| Compound | Symmetry | Functional | Remark | Formation enthalpy [eV per atom] | experiment |
|---|---|---|---|---|---|
| Ag2Bi2O2SSe | P4mm | r²SCAN | doubtful: it includes the strain energy of another functional's geometry | -0.7 | - |
| MoGeO2 | R-3m | GGA-PBEsol | - | -1.3 | - |
| AsGaInN | R3m, no. 160 | MACE-MPA-0 (machine-learned potential) | - | 0.0 | - |
| ordered Sn0.5Ge0.5S0.25Se0.5Te0.25 | Pmm2, no. 25 | r²SCAN | - | -0.2 | - |
| ordered Ag3Ta0.5Nb0.5S4 | P-4m2, no. 115 | r2SCAN+D3(BJ) | - | -0.6 | - |
| sodium sulfide (Na2S) | Pnma, no. 62 | PBEsol+D3(BJ) | doubtful: it includes the strain energy of another functional's geometry | -1.2 | Na2S (cubic, Fm-3m): formation enthalpy -372 kJ/mol (298 K) |
| Hg5MgSSe5 | Cm, no. 8 | HSE | - | -0.4 | - |
| Ge3Hf3N8 | R-3m, no. 166 | r2SCAN+D3(BJ) | - | -0.8 | - |
| tantalum molybdenum vanadium silicide (TaMo2VSi4) | Pmm2, no. 25 | HSE | doubtful: it includes the strain energy of another functional's geometry | -0.3 | - |
| hexagonal Mn3Sn | - | MACE-MPA-0 (machine-learned potential) | - | 0.1 | - |
| Mg2S2SeTe3Zn4 | C2, no. 5 | optB88-vdW | doubtful: it includes the strain energy of another functional's geometry | -0.8 | - |
| HgPbS | P3m1 | RPA@r2SCAN | doubtful: it includes the strain energy of another functional's geometry | -0.3 | - |
| Zn7S3Te4 | Imm2 | GGA-PBEsol | - | -0.5 | - |
| intermetallic MoPt2Cu | Pmmm, no. 47 | mBEEF | - | -0.3 | - |
| ordered Ta0.5Nb0.5Ru2Pt | I4/mmm, no. 139 | HSE | - | -0.6 | - |
| ordered RuOI0.5Br1.5 | P1, no. 1 | r2SCAN+rVV10 | - | -0.8 | - |
| Cd2HgS3 | Imm2 | GGA-PBEsol | - | -0.5 | - |
| ordered Zn0.4Mg0.6Te | I-4m2, no. 119 | PET-OMAD-S+D3(BJ) (machine-learned potential) | - | -0.6 | - |
| Zr3ON | R32 | MS-B86bl | doubtful: it includes the strain energy of another functional's geometry | -1.7 | - |
| CoPSe | P213, no. 198 | DFT-LDA | - | -0.6 | - |
| CdIn2SnAs4 | I-42m | DFT-LDA | - | -0.1 | - |
| InSbTe2 | P4/mmm | r2SCAN+D3(BJ) | doubtful | -0.2 | - |
| Hf2S4Te2Zr | P3m1, no. 156 | rVV10 | - | -1.4 | - |
| ScSi2 | Cmcm | r²SCAN | - | -0.5 | - |
| SrNiGaGe2 | I4mm | GGA-PBEsol | - | -0.5 | - |
| YInSiGeO7 | P1 | HSE | - | -2.5 | - |
| AsCd4Cl2Sb | I-4, no. 82 | PET-OMat-S (machine-learned potential) | - | -0.5 | - |
| Cu6SnMoSe4S4 | Imm2 | HSE | - | -0.5 | - |
| Ba3In2O5Se | P4/mmm, no. 123 | DFT-LDA | - | -2.3 | - |
| yttrium zirconium oxide (Y3ZrO) | Pm-3m, no. 221 | DFT-LDA | - | -1.3 | - |
| CdSnN2 | R-3m | GGA-PBEsol | - | 0.3 | - |
| Ag3AlGa2S6 | P31m | rev-vdW-DF2 | doubtful: it includes the strain energy of another functional's geometry | -0.6 | - |